sphalerite-type cadmium(II) telluride, phosphorus-phosphorus pair (P_Te–P_Te), orthorhombic C_2v center, charge q = +1 by RPBE at r2SCAN's lattice -> bond length P-P (at the defect, 64-site cell, one k-point) 2.186 Å